Simulation summary

Formula & Space group & Method & Result & observed \\
\hline
Be13 Zr1 & Fm-3c & r2SCAN+rVV10 & density 2.78 g/cm³; energy above competing phases -31 meV/atom; cohesive energy 4.25 eV/atom; states at Fermi level 0.19 per eV per atom & density 2.72 g/cm³ (given as specific gravity) \\
Ag2S3 & Cmcm & r2SCAN+D4 & density 5.05 g/cm³; energy above competing phases 70 meV/atom & - \\
K2C2O5 (potassium pyrocarbonate) & C2 & r2SCAN meta-GGA & density 2.35 g/cm³; cohesive energy 5.20 eV/atom & - \\
BiTeBr (bismuth tellurobromide) & P3m1 & r2SCAN+rVV10 & density 6.57 g/cm³; energy above competing phases -38 meV/atom; cohesive energy 2.73 eV/atom & density 6.65 g/cm³ (experimental density) \\
Mn1 O3 V1 & R-3 & r2SCAN+rVV10 & density 4.98 g/cm³; energy above competing phases -4 meV/atom; cohesive energy 5.84 eV/atom & - \\
Co2 Mg2 Ni1 O5 & I4/mmm & r2SCAN+U & density 5.39 g/cm³; energy above competing phases 0 meV/atom & - \\
O7 Pr1 Rb1 Ta2 & P4/mmm & r2SCAN meta-GGA & density 6.92 g/cm³; energy above competing phases 30 meV/atom & - \\
spinel SnGe2N4 & - & r2SCAN meta-GGA & density 6.90 g/cm³; cohesive energy 4.28 eV/atom & - \\